Simulation summary

DFT-r2SCAN predicts that neutral antisite Sb on the Se sublattice (SbSe) in Sb3AsSe3 (R3m) (simulation box of 28 atoms) has a computed max. energy gap near E_F of 0.363 eV and a computed HOMO-LUMO energy gap ΔE_HL of 0.000 eV.

DFT-r2SCAN gives a neutral vacancy on the Si sublattice (VSi) (site 1 of 2) in kyanite (Al2SiO5) (32-atom supercell, referenced to the pure elements) an E_f of 14.9 eV.

DFT-PBE predicts that a (10-10)-oriented surface of aluminum indium nitride Al2InN3 (P-3m1) (t_film = 13.1 Å) has a mean nearest-neighbour distance of 1.989 Å, a film thickness measured between the outermost atomic centers of 12.24 Å and a shortest nearest-neighbor distance of 1.832 Å.

MACE-MPA-0 (machine-learned potential) gives SrPbBa2Ti4O12 (I4/mmm) a V/N of 13 Å³ per atom.

DFT-PBEsol predicts that Sb incorporated on the Ru sublattice (SbRu) in four-layer hexagonal barium ruthenium trioxide (1/8 substitution) has a substitutional energy of -0.5 eV.

DFT (LDA) gives a neutral Si vacancy (site 4 of 6) in Si6Ge5Sn (P3m1) (36-atom cell) (remark: doubtful: the moment doesn't fit the electron count, so bands are partly filled on this k-mesh) a total spin moment m_s of the cell of 0.667 Bohr magnetons and a largest on-site spin moment of 0.042 Bohr magnetons.

revPBE+D3(BJ) predicts that a (111)-oriented surface of pyrite-type magnesium ditelluride (t_film = 4.1 Å) (remark: doubtful: it includes the strain energy of another functional's geometry) has a surface energy σ of 1.0 J/m2.

TPSS predicts that a (010)-oriented surface of Al3P2As (Imm2) (t_film = 17.6 Å) has a VBM depth below vacuum of 5.6 eV.

DFT-PBE predicts that a neutral Si vacancy (site 3 of 3) in Ge2Si3C3Sn2 (Cm) (30-atom cell, from the pure elements) (remark: doubtful: it includes the strain energy of another functional's geometry) has an E_f of -0.5 eV.

DFT (LDA) predicts that a (110)-oriented surface of iridium nickel silicide IrNiSi2 (Pmm2) (t_film = 8.9 Å) (remark: doubtful: it includes the strain energy of another functional's geometry) has a surface energy σ of 1.6 J/m2.

PW91 predicts that Pb3Ge2Si (P3m1) has a formation energy per atom of 0.3 eV per atom.

MACE-MPA-0+D3(BJ) (machine-learned potential) predicts that S substituting for N (site 4 of 6) in Al3B5N8 (Cm) (1 in 16) has a substitutional energy of 4.8 eV.

DFT-PBEsol gives lanthanum lutetium oxide (LaLuO3) (Imma) a ρ of 8.265 g/cm³, a mean nearest-neighbour distance of 2.217 Å, a unit-cell edge length a of 5.889 Å, a lattice constant b of 8.431 Å, a lattice constant c of 5.857 Å and a mean Lu–neighbor distance (6 nearest neighbors) of 2.198 Å.

DFT (LDA) gives As substituting for Se in Mg4SeTe3 (P-4m2) (1 in 4) (remark: doubtful: it includes the strain energy of another functional's geometry) a substitutional energy of 2.7 eV.

DFT-PBE gives GaAl2BSb4 (P3m1) an average DOS within approximately ±0.4 eV of the Fermi level of 0.070 states/eV per atom.

DFT-PBEsol predicts that Si4C3Ge (P-4m2) has a unit-cell edge length a of 3.206 Å and a lattice constant c of 9.612 Å.

DFT-PBEsol predicts that a (0001)-oriented surface of BaPb3 intermetallic (R-3m) (t_film = 5.7 Å) has a workfunction of 2.7 eV.

DFT-PBE gives a (001)-oriented surface of lutetium orthotantalate (LuTaO4) (P2/c) (t_film = 10.5 Å) an EA of 3.0 eV.

DFT-PBE predicts that a neutral vacancy on the O sublattice (VO) (2-fold site) in silver sesquioxide (Ag2O3) (Fdd2) (supercell of 30 atoms, under silver-rich conditions) (remark: doubtful: it includes the strain energy of another functional's geometry) has an E_f of 0.2 eV.

PBEsol+D3 gives the (110) surface of zinc-blende ZnS (F-43m) (3.8 Å film) (remark: doubtful: it includes the strain energy of another functional's geometry) a surface energy σ of 0.6 J/m2.

RPBE+D3 predicts that Zn incorporated on the Ga sublattice (ZnGa) in gallium aluminum nitride GaAl2N3 (P63mc) (1/8 substitution) (remark: doubtful: it includes the strain energy of another functional's geometry) has a substitutional energy of 2.0 eV.

PBE+D3(BJ) gives InSbTe3 (R3m) a V/N of 31 Å³ per atom.

DFT-PBE predicts that Zr incorporated on the Nb sublattice (ZrNb) (site 4 of 6) in Nb6AsP5 (Cm) (1/18 substitution) has a substitutional energy of -0.3 eV.

DFT-r2SCAN predicts that a free-standing 2D crystal of Cr2I5Cl has a largest on-site spin moment of 2.936 Bohr magnetons.